DFT results

## Zn₂TeSe (P4̄m2, No. 115)
r2SCAN and r2SCAN+rVV10 results
εs: 10.0

## LaYO₃ (P2₁/m, No. 11)
r²SCAN results
square root of the a-axis mean-square displacement of La at 298 K: 0.074 Å
rms displacement u_rms of La along [010] at T = 298 K: 0.068 Å
rms displacement of La along c at 298 K: 0.082 Å
square root of the a-axis mean-square displacement of Y at 298 K: 0.079 Å
rms displacement u_rms of Y along [010] at T = 298 K: 0.069 Å
rms displacement of Y along c at 298 K: 0.069 Å

## Ag₂PdP₂O₇ (C2/c, No. 15), mobile electrons
r2SCAN + spin-orbit coupling results
thermopower S with 1e+18 carriers/cm³ at 600 K: -719 μV K⁻¹
thermopower S with 1e+19 carriers/cm³ at 600 K: -520 μV K⁻¹
thermopower S with 1e+20 carriers/cm³ at 600 K: -322 μV K⁻¹
thermopower S with 1e+21 carriers/cm³ at 600 K: -128 μV K⁻¹

## Ca₃Ge₂P₄ (P2₁/c, No. 14)
r²SCAN results
high-frequency dielectric constant: 9.20
ionic dielectric constant: 6.55
RI: 3.03
Δn: 0.215
reflectance in the transparent region below the gap: 0.254
electronic part of the polarisability (αel): 35.7 Å³ per formula unit

## CuSn(NH3)2(OH)6 (P-1)
r2SCAN+rVV10 and HSE06 results
wavenumber ν̃ of the most intense IR line: 3313 1/cm
intensity of the strongest infrared line: 3164 km/mol
total IR intensity: 14772 km/mol
highest polar LO phonon frequency: 3577 1/cm

## MgZnTe₂ (I4̄2d, No. 122)
r2SCAN+rVV10 and r2SCAN results
longitudinal e_max: 0.07 C m⁻²
piezoelectric coefficient d33 maximized over crystal orientation: 1.3 pC/N
maximum shear piezoelectric coefficient d: 2.7 pC/N
hydrostatic piezoelectric strain coefficient (magnitude): 0.0 pC/N
maximum g33 over all directions: 17.5 mV m/N
largest squared thickness coupling factor: 0.1 %

## Gd2S3-type Y₂O₃
r²SCAN results
square root of the a-axis mean-square displacement of Y at 298 K: 0.066 Å
rms displacement u_rms of Y along [010] at T = 298 K: 0.060 Å
rms displacement of Y along c at 298 K: 0.070 Å
square root of the a-axis mean-square displacement of O at 298 K: 0.078 Å
rms displacement u_rms of O along [010] at T = 298 K: 0.076 Å
rms displacement of O along c at 298 K: 0.088 Å

## RbLiS (P4/nmm)
r²SCAN results
theoretical band-gap energy: 3.42 eV

## SrRuO3 (Pnma)
r²SCAN results
αa (300 K): 5.0 ×10⁻⁶ K⁻¹
axial thermal expansivity (1/b)(db/dT) at room temperature: 9.5 ×10⁻⁶ K⁻¹
linear thermal expansion coefficient along the c axis at room temperature: 10.5 ×10⁻⁶ K⁻¹
experiment: linear thermal expansion coefficient = 10.3 10⁻⁶/K (mean coefficient, undoped, dilatometry and HT-XRD)

## AgHg₂InS₄ (Cm, No. 8)
HSE06 + spin-orbit coupling results
thermopower S (undoped, T = 600 K): -429 μV K⁻¹
thermopower S (undoped, T = 900 K): -296 μV K⁻¹

## h-BN (P63/mmc), at 600 K
r2SCAN+rVV10 results
median phonon mean free path for heat conduction: 33 nm
v_median of heat-carrying phonons: 11 km s⁻¹
thermal-conductivity-weighted median phonon lifetime: 2.8 ps

## L10 MnPd, 600 K
r²SCAN results
remark: metallic, and in good metals electrons carry most of the heat; by PBEsol, their part is 61 W/(m K) at 300 K; the lattice part leaves out scattering by electrons, so may be too high
κph ∥ a: 6.1 W/(m K)
lattice thermal conductivity κl in the b direction: 6.1 W/(m K)
κph ∥ c: 5.3 W/(m K)